DFT results

Calculations on NaMnSeS (#59) with HSE06 yield a calculated energy gap of 0.88 eV.
With r2SCAN+rVV10, we obtain for Cs2BiBr5 (#62) an electron effective mass for density of states calculations of 5.3 mₑ, a Nc at 300 K of 3e+20 cm^-3, an energy separation to the next conduction band of 0.00 eV, an effective hole mass of 5.7 mₑ, a m*_DOS,h of 9.9 mₑ and an effective valence band density of states (300 K) of 7.8e+20 cm^-3.
Calculations on Y3Fe6Co2Ni (#166) with r2SCAN yield a shear modulus of 56.1 GPa, an elastic modulus of 144 GPa, a Poisson's coefficient ν of 0.29, a crystal density of 6.94 g/cm³, a bulk modulus of 112 GPa and a Ranganathan–Ostoja-Starzewski anisotropy index of 0.15.
Calculations on Li4AgCrCl8 (#65) with r2SCAN+U yield a Cr magnetic moment of 2.76 μB.
Calculations on AgTeO4 (#29) with r2SCAN yield a hole eff. mass (a direction) of 1.8 mₑ, a hole effective mass along the b axis of 2.5 mₑ and a m*h,∥c of 2.6 mₑ.
Calculations on AgZn4Al7 (#164) with r2SCAN yield an absorption cross section per unit volume of a small sphere in water from 400 to 700 nm of 4.5 μm²/μm³ and an absorption cross section per unit volume of a small sphere in water from 700 to 1350 nm of 1.1 μm²/μm³.
Calculations on W3Al4Ge2 (#5) with r2SCAN yield an unscreened Drude plasma frequency ħω_p of 2.88 eV, a smallest eigenvalue of the unscreened plasma frequency tensor of 2.26 eV, a position of the lowest plasmon resonance of 20.29 eV, a solar-weighted absorptance of an optically thick sample of 54 %, a visible light transmission (VLT) through a 10 nm film of 27 % and a hyperbolic bandwidth of 0.00 eV.
With r2SCAN, we obtain for YTi3Bi4 (#69) an unscreened Drude plasma frequency ħω_p of 2.42 eV, a smallest eigenvalue of the unscreened plasma frequency tensor of 1.25 eV, a position of the lowest plasmon resonance of 16.24 eV, a solar-weighted absorptance of an optically thick sample of 45 %, a visible light transmission (VLT) through a 10 nm film of 23 % and a hyperbolic bandwidth of 0.00 eV.
With r2SCAN+SOC, we obtain for K2NaTlO3 (#14) a valence-band spin-splitting energy of 0.00 meV, a valence-band spin-splitting coefficient α of 0.00 eV Å, a spin splitting of the conduction band of 0.00 meV and a spin-splitting coefficient α for conduction electrons of 0.00 eV Å.
With r2SCAN, we obtain for VCrB3 (#63) an occupation n_3d per V atom of 3.9, a barycentre of the filled part of the V 3d band referenced to the Fermi energy of -2.66 eV, an occupation n_3d per Cr atom of 5.0, a barycentre of the filled part of the Cr 3d band referenced to the Fermi energy of -2.93 eV, an occupation n_2p per B atom of 2.6 and a barycentre of the filled part of the B 2p band referenced to the Fermi energy of -5.59 eV.
Calculations on Sr4Rh2ZrO9 (#150) with r2SCAN yield an occupation n_4d per Rh atom of 7.3, a DOS-weighted average of E − E_VBM over occupied Rh 4d states of -2.60 eV, an occupation n_4d per Zr atom of 1.9, a DOS-weighted average of E − E_VBM over occupied Zr 4d states of -4.16 eV, an occupation n_2p per O atom of 5.1 and a DOS-weighted average of E − E_VBM over occupied O 2p states of -3.48 eV.
With r2SCAN, we obtain for Zr2Cu2Si3 (#63) a plasma frequency of 2.63 eV, an RMS Fermi velocity of 3.69 ×10⁵ m/s, a ρ0λ product of 29.6 ×10⁻¹⁶ Ω m², an ωp,min of 2.18 eV, a maximum plasma frequency of 2.83 eV and a product of resistivity and electron mean free path along the most favourable axis of 25.1 ×10⁻¹⁶ Ω m².
Calculations on TiGeSi (C2/c) with r2SCAN yield an unscreened Drude plasma frequency ħω_p of 5.18 eV, a smallest eigenvalue of the unscreened plasma frequency tensor of 4.96 eV, a position of the lowest plasmon resonance of 18.88 eV, a solar-weighted absorptance of an optically thick sample of 45 %, a visible light transmission (VLT) through a 10 nm film of 22 % and a hyperbolic bandwidth of 0.00 eV.
With r2SCAN, we obtain for BaAg2GeAs (#107) an average QTAIM atomic volume of Ba of 25.8 Å^3, an average QTAIM atomic volume of Ag of 21.5 Å^3, an average QTAIM atomic volume of Ge of 21.4 Å^3 and an average QTAIM atomic volume of As of 26.1 Å^3.
Calculations on Ti4Fe3Ni (#47) with r2SCAN yield an ε2^inter(3 eV) of 21 and an ε2^inter(5 eV) of 12.
Calculations on BaNiGa (#14) with r2SCAN yield a principal component of the electric field gradient at the barium site of -4.38 ×10²¹ V/m², an asymmetry parameter of the electric field gradient at Ba of 0.89, a magnitude of the Ba quadrupole coupling constant of 25.0 MHz, a highest-frequency Ba NQR line of 14.0 MHz, a principal component of the electric field gradient at the nickel site of 3.96 ×10²¹ V/m² and an asymmetry parameter of the electric field gradient at Ni of 0.47.
With r2SCAN, we obtain for Sr3TaN3 (#176) a valence-band hole effective mass within the ab plane of 46 mₑ and a m*h,∥c of 0.43 mₑ.
With r2SCAN, we obtain for YNiZn (#189) a Ni–Zn nearest-neighbor distance of 2.51 Å and an Y–Ni nearest-neighbor distance of 2.82 Å.
With r2SCAN, we obtain for HgZr(AsO4)2 (C2/m) a magnitude of the As quadrupole coupling constant of 13.6 MHz and a highest-frequency As NQR line of 6.99 MHz.
Calculations on rhombohedral KNbO3 (R3m) with r2SCAN yield a r2SCAN band gap before spin-orbit correction of 2.74 eV.
Calculations on Fe2Pt (I41/amd) with r2SCAN yield a Fe–Fe nearest-neighbor distance of 2.63 Å and a Fe–Pt nearest-neighbor distance of 2.63 Å.
Calculations on IrCuGa (P-6m2) with r2SCAN yield an ε2^inter(0.5 eV) of 22, an ε2^inter(0.75 eV) of 28, an ε2^inter(1 eV) of 33, an ε2^inter(1.25 eV) of 33, an ε2^inter(1.5 eV) of 21 and an ε2^inter(2 eV) of 12.
With r2SCAN+U, we obtain for GaCrTiO6 (P42nm) a magnitude of the Cr quadrupole coupling constant of 20.3 MHz, a highest-frequency Cr NQR line of 10.2 MHz, a principal component of the electric field gradient at the titanium site of 3.00 ×10²¹ V/m², an asymmetry parameter of the electric field gradient at Ti of 0.67, a magnitude of the Ti quadrupole coupling constant of 17.9 MHz and a highest-frequency Ti NQR line of 3.65 MHz.
With r2SCAN, we obtain for LiNpCu2P2 (#164) a bulk resistivity times mean free path along the axis where the product is largest of 78.5 ×10⁻¹⁶ Ω m² and a transport spin polarization Pt of 77 %.
Calculations on Zr2TaB6 (#191) with r2SCAN yield a Fermi-level DOS projected onto Zr 4d orbitals (per eV per Zr atom) of 0.38, a Fermi-level DOS projected onto Ta 5d orbitals (per eV per Ta atom) of 0.53 and a Fermi-level DOS projected onto B 2p orbitals (per eV per B atom) of 0.076.
With r2SCAN, we obtain for Cu2HfS3 (#11) a second-order elastic constant C11 of 93.2 GPa, a second-order elastic constant C12 of 37.0 GPa, a second-order elastic constant C13 of 21.7 GPa, a second-order elastic constant C22 of 130 GPa, a second-order elastic constant C23 of 38.2 GPa and a second-order elastic constant C33 of 124 GPa.
Calculations on KPuBr5 (#15) with r2SCAN+rVV10 yield a Pu spin moment magnitude (with SOC) of 3.81 μB.
With r2SCAN, we obtain for La3Cu3Al8 (#71) an ε2^inter(3 eV) of 14 and an ε2^inter(5 eV) of 8.2.
With r2SCAN+U, we obtain for BaMn(PO4)F2 (#14) a net spin moment of 0.00 μB per atom.
With r2SCAN, we obtain for LaRhIr (#74) a mean atoms-in-molecules (AIM) charge on La of 1.43 e, a mean atoms-in-molecules (AIM) charge on Rh of -0.56 e and a mean atoms-in-molecules (AIM) charge on Ir of -0.87 e.
Calculations on ScMnPt2 (#139) with r2SCAN yield a μ0M of 0.81 T and a P(EF) of -19 %.
Calculations on LaBiS3 (#11) with r2SCAN+rVV10 yield a Pugh's ratio B/G of 2.44, a speed of sound (longitudinal) of 4.21 km s⁻¹, a sound velocity vT (shear mode) of 2.17 km s⁻¹, an average acoustic velocity of 2.43 km s⁻¹, a TD of 244 K and a lower limit of lattice thermal conductivity of 0.54 W/(m K).